Calculated properties

r²SCAN predicts that SnInPd4Ba2 (space group P-3m1) has a width of the energy range where the principal components of Re ε differ in sign of 0.00 eV and a mean imaginary dielectric constant ε₂ due to interband transitions at wavelengths of 800 to 2500 nm of 13.